ωB97X-D3(BJ) run on transition state of the gas-phase abstraction MoH2(EtCp)2 + H → MoH2(cyclo[C(CH2CH2)CHCHCHCH])(EtCp) + H2, doublet path finished: magnitude of the imaginary frequency = 1379 cm-1, total Hirshfeld charge on the first reactant's atoms = 0.04 e, net spin population on the first reactant's atoms = 0.62
r²SCAN+rVV10 run on rock salt AlN with Li on 4.17% of the cation sites and Hf on 8.33% of the cation sites, stress-free, one quasi-random Al42Hf4Li2N48 cell finished: mean Bader charge of Al = 2.54 e, mean Bader charge of Li = 0.88 e, mean Bader charge of Hf = 2.40 e, mean Bader charge of N = -2.46 e
LDA run on wurtzite AlN with Zn on 4.17% of the cation sites and Sn on 4.17% of the cation sites, stress-free, one quasi-random Al44Zn2Sn2N48 cell, uniform polarization reversal through the layered hexagonal structure (remark: not checked against measurements) finished: switching barrier = 218.4 meV per formula unit, energy of the reversed state relative to the start, with the dopants left in place = 3.4 meV per formula unit, spontaneous polarization (half the charge switched along c) = 134.9 μC/cm²
HSE06 ΔSCF on r²SCAN geometries run on wurtzite gallium nitride (P63mc), cadmium on the gallium site (Cd_Ga), charge -1, atom: Ga with 4 N at 1.89 to 1.96 Å, 3.2 Å from the defect (remark: such values missed their lab check, which had only other elements) finished: core-level Ga 2p binding-energy shift (relative to the perfect crystal) = -0.52 eV
LAK with a full core hole on r²SCAN geometries run on amorphous In-Ga-Zn oxide (In:Ga:Zn = 1:3:2), O atom (neighbours Ga at 1.82 Å (which has 4 O), Zn at 1.94 Å (5 O), Ga at 1.97 Å (5 O)), defect-free, quenched sample 5, 1 eV broadening, energy scale calibrated to ZnO's measured peak (remark: not checked against measurements; a learned potential made the glass) finished: peak cross-section of the O K-edge absorption (1st of 3 peaks) = 1.23 Mb, peak cross-section of the O K-edge absorption (2nd of 3 peaks) = 0.63 Mb, peak cross-section of the O K-edge absorption (3rd of 3 peaks) = 0.45 Mb
r²SCAN molecular dynamics run on hafnium oxide (HfO2), Hf recoil, monoclinic baddeleyite structure, axes a < b < c, β = 99°, bonded to 7 O, 192-atom cell at 0 K, kicked along [-0.66 0.46 -1], 10° from pointing at a bonded neighbour, on a line that passes 0.4 Å from the O atom 2.2 Å ahead finished: farthest excursion of the struck atom (after a recoil of 11.9 eV) = 1.22 Å, farthest excursion of the struck atom (after a recoil of 17.2 eV) = 1.51 Å, farthest excursion of the struck atom (after a recoil of 20.6 eV) = 1.69 Å, farthest excursion of the struck atom (after a recoil of 24.8 eV) = 1.89 Å, farthest excursion of the struck atom (after a recoil of 29.7 eV) = 2.20 Å, farthest excursion of the struck atom (after a recoil of 35.7 eV) = 2.58 Å
PBEsol ΔSCF on r²SCAN+rVV10 geometries run on hydroxylated α-Al2O3 (0001) facet with bridge-bonded OH at a surface concentration of 15.3/nm², C atom (in C12H29N3Ta; bonded to 2 H, N and C; one of 4 alike) of the adsorbed product of the step O-H* + Ta(NtBu)(NEt2)3 → O-Ta(NtBu)(NEt2)2* + HNEt2, coverage 0.73 per nm² (remark: not checked against measurements; the product may have lower forms) finished: core-level C 1s binding-energy shift (relative to C bonded to 2 H, N and C in gaseous Ta(NtBu)(NEt2)3, a mean over 6 such atoms) = -1.58 eV
r²SCAN ΔSCF run on germanium-I, substitutional gold (Au_Ge), at the measured lattice, charge -1, atom: Ge with 3 Ge at 2.42 to 2.45 Å and 1 Au at 2.43 Å, 2.4 Å from the defect (remark: such values missed their lab check; the ground state's spin is unsure; one k-point can split like atoms by about 0.3 eV) finished: core-level Ge 2p binding-energy shift (relative to the perfect crystal) = -0.76 eV, initial-state part of the Ge 2p shift (relative to the perfect crystal) = -0.71 eV, final-state (screening) part of the Ge 2p shift (relative to the perfect crystal) = -0.05 eV
r²SCAN+rVV10 run on 4H-SiC(0001), with one H on each top Si atom, band of the bend of SiH bonded to three C (10 modes per cell) at the reacting site before the step Si-H* + Hf(NMe2)4 → Si-Hf(NMe2)3* + HNMe2, 1.0 nm² cell (remark: not checked against measurements) finished: infrared intensity (per cell, field normal to the surface) = 0.0 km/mol
ωB97M-V//ωB97X-D3(BJ) run on intermediate of the gas-phase ligand exchange Ir(EtCp)(cod) + AlH3 → IrH(cod) + AlH2(EtCp), singlet, with both the old and the new bonds; cod: 1,5-cyclooctadiene (remark: not checked against measurements) finished: enthalpy at 298 K relative to the separated reactants = -63.3 kJ/mol
r2SCAN run on diamond cubic silicon (Fd-3m), complex of an interstitial sodium atom and substitutional platinum (Na_i–Pt_Si), in its lowest form at each charge (remark: the spin is unsure) finished: lowest principal value of the elastic dipole (positive if it expands the crystal) (charge -1, Fermi level at the valence band top) = -1.5 eV, middle principal value of the elastic dipole (positive if it expands the crystal) (charge -1, Fermi level at the valence band top) = 11.6 eV, highest principal value of the elastic dipole (positive if it expands the crystal) (charge -1, Fermi level at the valence band top) = 12.6 eV
ωB97M-V/SMD//B3LYP-D4 with 12 explicit outer waters run on [Sc(C6H5O2)(H2O)6]²⁺(aq), pentagonal bipyramidal, singlet, ligand bound by 1 phenolic O, protonated at phenolic O; ligand, in any protonation state: catecholate finished: total intrinsic atomic orbital charge on the outer waters = 0.63 e
RPBE//r²SCAN+rVV10 run on CaF2(111), reaction Ca* + 2 F* + 2 CO(g) → Ca vacancy + CaF2(CO)2(g) at a top Ca atom (originally bonded to 7 F), 1.52 nm² cell (remark: not checked against measurements) finished: overall reaction energy per atom removed = 4.26 eV
RPBE//rev-vdW-DF2 run on loss of one H atom from adsorbed CH3CCH to the surface, forming CH2CCH* and H*, on Al-terminated Ni2Al3(10-11) finished: activation barrier from the adsorbed reactant = 1.22 eV, energy of the transition state relative to the gas-phase reactant = -0.65 eV
HSE06 on r²SCAN geometries run on amorphous In-Ga-Zn-O (In:Ga:Zn = 2:3:1), O atom (neighbours Ga at 1.92 Å (which has 3 O), Zn at 1.93 Å (4 O), In at 2.17 Å (6 O), In at 2.50 Å (4 O); 2.44 Å from the defect) at an O vacancy holding one H (charge -1; as H on metal; the missing O was bonded to 2 In and 2 Ga; nearest metals In at 1.6 Å, In at 2.1 Å, Ga at 2.2 Å, Ga at 2.3 Å and Zn at 3.4 Å) (remark: such values missed their lab check; a learned potential made the glass; metals trap two of the electrons, and in HSE06 such forms are almost never as stable as charge +1) finished: quadrupole coupling C_Q of ¹⁷O = -2.68 MHz, field-gradient asymmetry η = 0.89
HSE06 (partly with r²SCAN force constants) + T-matrix run on wurtzite AlN (P63mc), Pb on Al's site, charge +1 (remark: not checked against measurements; the defect's scattering is probably a little low; a charged defect's resonance can depend on the cell's size; from a small supercell, whose images affect the defect strongly) finished: lowest resonant phonon-scattering frequency (sharp or broad, from the scattering phase shifts) = 3.1 THz
PBE0-D3(BJ)//ωB97X-D3(BJ) run on reactant complex of the gas-phase reaction MoO2(acac)2 + cyclo[NHSiH2NHSiH2] → MoO2(cyclo[NSiH2NHSiH2])(acac) + Hacac, singlet; second reactant: a molecular model of a silazane ring of two Si; surface modeled: silicon nitride; Hacac: acetylacetone (enol), acac: acetylacetonate (remark: not checked against measurements; a structure keeps a stray imaginary mode) finished: enthalpy at 298 K relative to the separated reactants = -34.9 kJ/mol
r2SCAN run on amorphous Ga-Zn oxide (Ga:Zn = 1:1), O atom (neighbours Ga at 1.82 Å (which has 4 O), Ga at 1.83 Å (4 O), Zn at 1.93 Å (4 O)), defect-free, quenched sample 5 (remark: not checked against measurements; a learned potential made the glass) finished: initial-state O 1s binding-energy shift (relative to its element's mean in the defect-free film) = 0.09 eV
r2SCAN run on palladium (Pd) (Fm-3m), interstitial iodine atom (I_i), another low site, I next to 7 Pd, 1.79 Å from the nearest ideal Pd site (remark: run without spin, though r2SCAN would give the crystal moments) finished: Bader charge of I = 0.67 e, Bader volume of I = 15.8 Å³
ωB97X-D3(BJ) run on transition state of the gas-phase reaction Ru(EtCp)(dmpd) + SiH(NH2)3 → RuH(EtCp) + Si(NH2)3(CH(C(CH2)(CH3))2), singlet path; second reactant: a molecular model of a hydride on nitride; surface modeled: silicon nitride; dmpd: 2,4-dimethylpentadienyl finished: Ru-C distance (breaking bond) = 2.06 Å, Ru-C Mayer bond order (breaking bond) = 1.53, Si-H distance (breaking bond) = 2.97 Å, Si-H Mayer bond order (breaking bond) = 0.02, Ru-H distance (forming bond) = 1.60 Å, Ru-H Mayer bond order (forming bond) = 0.83
B3LYP-D4/C-PCM run on second transition state in the aqueous oxidation of the Si-H bond of Si(GeH3)3-H (a cluster model of SiGe) by H2O2 with F⁻, 3 further explicit waters, etchant at 1 mol/L, its parts already together, multistep oxidation; at this point: H-O forms, Si-H breaks, O-O breaks and H transfer finished: Si-H distance (bond to the leaving group) = 1.629 Å, magnitude of the imaginary frequency = 707 cm-1
transition-state theory on rev-vdW-DF2 with r²SCAN+rVV10's prefactor run on a single Si adatom on bare InP(110) (remark: the same calculation in r2SCAN+rVV10 missed its lab check on barriers; a lower route may have been missed; the adatom is metastable, as it's lower once it enters or rearranges the surface) finished: rate per path of hopping in the second easiest direction (25 °C) = 220 s⁻¹, rate per path of hopping in the second easiest direction (100 °C) = 29000 s⁻¹, rate per path of hopping in the second easiest direction (250 °C) = 7.7e+06 s⁻¹, rate per path of hopping in the second easiest direction (400 °C) = 1.7e+08 s⁻¹
ωB97M-V//ωB97X-D3(BJ) run on the gas-phase ion-pair formation e⁻ + GeMe3(NiPr2) → GeMe2(NiPr2)⁺ + CH3⁻ + e⁻ (remark: not checked against measurements) finished: thermochemical threshold energy at 0 K = 8.70 eV
harmonic transition-state theory on rev-vdW-DF2 run on Ir(CH2CHCH2)(CO)3(a) → Ir(CH2CCH2)(CO)3(a) + H(a) on the Ir(211) surface with a preadsorbed hydrogen density of 5.5 atoms/nm², 1.82 nm² cell (remark: this method missed its lab check on clean surfaces' barriers; an adsorbed state may be short-lived; it may split as it lands; may be too fast, as any rise to the separated fragments isn't counted) finished: log10 of the forward rate constant in s⁻¹ (200 °C) = 10.2, log10 of the forward rate constant in s⁻¹ (300 °C) = 10.6, log10 of the forward rate constant in s⁻¹ (400 °C) = 10.8